Simulation summary

r2SCAN run on tetragonal Pt9 Sn2 Zn1 [P4/mmm], neutral Zn_Pt center (site 3 of 4), 24-atom simulation cell, with respect to the elemental phases finished: formation energy = -0.08 eV
HSE06 run on monoclinic In1 N7 Sc5 Y1 [Cm], neutral Y_Sc center (site 3 of 5), 28-atom simulation cell, with respect to the elemental phases (remark: doubtful: it includes the strain energy of another functional's geometry) finished: formation energy = 0.71 eV
MACE-MPA-0 (machine-learned potential) run on tetragonal Ni1 Ta1 [P4/mmm], neutral V_Ni center, 32-atom cell, Ni-rich growth conditions finished: formation energy = 1.95 eV
optB88-vdW run on hexagonal Ge1 Ni2 [P-62m], neutral V_Ge center (site 1 of 2), 27-atom cell, Ge-rich growth conditions (remark: doubtful: it includes the strain energy of another functional's geometry) finished: formation energy = 1.43 eV
MACE-MPA-0+D3(BJ) (machine-learned potential) run on Al8NP7 [P-4m2], neutral Al vacancy (next to 4 P), 64-atom cell, from the pure elements finished: formation energy = 3.78 eV
PBEsol run on ScPdCu [Cmcm], neutral Pd vacancy, 36-atom cell, from the pure elements finished: formation energy = 2.25 eV
HSE06 run on Ge2Si3C2 [Cm], neutral C vacancy (site 2 of 4), 42-atom cell, from the pure elements (remark: doubtful: it includes the strain energy of another functional's geometry) finished: formation energy = -0.24 eV
PBEsol run on Mg4Zn3O7 [R3], neutral O vacancy (site 2 of 3), 28-atom cell, from the pure elements finished: formation energy = 5.18 eV
r2SCAN+D3(BJ)-ATM+SOC run on tetragonal C4 Ta3 Zr1 [I4/mmm], neutral V_C center (next to 4 Ta and 2 Zr), 32-atom simulation cell, with respect to the elemental phases (remark: doubtful: it includes the strain energy of another functional's geometry) finished: formation energy = 1.03 eV
LDA run on trigonal Bi2 Mg1 Zr6 [P31m], neutral Mg_i center, 27-atom simulation cell, with respect to the elemental phases (remark: doubtful: it includes the strain energy of another functional's geometry) finished: formation energy = 1.96 eV
PET-OMAD-S (machine-learned potential) run on orthorhombic Ga3 Y4 Zn1 [Pmm2], neutral V_Ga center (site 1 of 3), 32-atom simulation cell, with respect to the elemental phases finished: formation energy = 2.14 eV
LDA run on BaCaCu2Si2 [P-3m1], neutral Ca interstitial, 24-atom cell, from the pure elements (remark: doubtful: it includes the strain energy of another functional's geometry) finished: formation energy = 1.65 eV
PBEsol run on tetragonal Al1 In1 Sc1 Y1 [P4mm], neutral V_Sc center, 32-atom simulation cell, with respect to the elemental phases finished: formation energy = 1.27 eV
rev-vdW-DF2 run on tetragonal Nb4 Ta3 Zr1 [P4/mmm], neutral V_Ta center (site 2 of 3), 32-atom simulation cell, with respect to the elemental phases (remark: doubtful: it includes the strain energy of another functional's geometry) finished: formation energy = 2.67 eV
r2SCAN+D3(BJ) run on orthorhombic ordered In0.75Ga0.25Te0.25Se0.75 [Pmn21], neutral Ga_Se center (site 3 of 3), 32-atom simulation cell, with respect to the elemental phases finished: formation energy = 3.21 eV
rVV10 run on triclinic I4 Mn1 [P-1], neutral V_I center (1-fold site), 30-atom cell, Mn-rich growth conditions finished: formation energy = 0.07 eV
PBEsol run on monoclinic O5 Y2 Zr1 [C2/c], neutral V_O center (site 2 of 3), 32-atom simulation cell, with respect to the elemental phases finished: formation energy = 6.68 eV
PBEsol run on orthorhombic Lu2 O4 Sr1 [Cmcm], neutral Kr_i center, 28-atom simulation cell, with respect to the elemental phases finished: formation energy = 6.97 eV
r2SCAN run on NaGeP [P63mc], neutral Ge-on-P antisite, 24-atom cell, from the pure elements (remark: doubtful) finished: formation energy = 1.31 eV
HSE06 run on monoclinic Ag1 K2 S4 V1 [C2/c], neutral vanadium antisite on the Ag site, 32-atom simulation cell, with respect to the elemental phases finished: formation energy = -2.00 eV
r2SCAN run on Mn2SnF6 [P-31m], neutral F vacancy, 27-atom cell, from the pure elements finished: formation energy = 5.22 eV
PBEsol run on trigonal Mg2 Se1 Te5 Zn4 [P3m1], neutral V_Te center (site 4 of 5), 36-atom simulation cell, with respect to the elemental phases finished: formation energy = 3.11 eV
OFR2 run on HfZrBi [I4mm], neutral Zr-on-Bi antisite, 27-atom cell, from the pure elements (remark: doubtful: it includes the strain energy of another functional's geometry) finished: formation energy = 1.36 eV
AM05 run on hexagonal Cd1 O1 [P63mc], neutral H_i center, 32-atom cell, O-rich growth conditions (remark: doubtful: it includes the strain energy of another functional's geometry) finished: formation energy = -0.25 eV
PBEsol run on monoclinic Ga1 In2 N3 [Cc], neutral V_N center (site 2 of 3), 36-atom simulation cell, with respect to the elemental phases finished: formation energy = 1.86 eV
PBEsol run on Sr2Ir4AlGe3 [P-4m2], neutral Ge vacancy (4-fold site), 30-atom cell, from the pure elements finished: formation energy = 2.88 eV
PET-OMat-S (machine-learned potential) run on Sr8BiSb5 [I-4], neutral Sr vacancy (site 2 of 2), 28-atom cell, from the pure elements finished: formation energy = 3.22 eV
r2SCAN run on monoclinic Au1 Pd8 Sr3 [C2/m], neutral Pd_Sr center (16-fold site), 36-atom simulation cell, with respect to the elemental phases finished: formation energy = 2.57 eV
r2SCAN+D3(BJ) run on tetragonal Ca1 Y8 [I4/mmm], neutral N_i center, 27-atom cell, Y-rich growth conditions finished: formation energy = -3.62 eV
LDA run on monoclinic Ga6 P1 Sb5 [Pm], neutral V_Ga center (site 2 of 6), 24-atom simulation cell, with respect to the elemental phases (remark: doubtful: it includes the strain energy of another functional's geometry) finished: formation energy = 2.66 eV
PBEsol run on HfTaNb6 [Amm2], neutral Ta-on-Nb antisite (site 2 of 4), 32-atom cell, from the pure elements finished: formation energy = 0.01 eV
r2SCAN run on trigonal Al1 N6 Sc4 Y1 [P3m1], neutral V_Y center, 48-atom simulation cell, with respect to the elemental phases finished: formation energy = 8.48 eV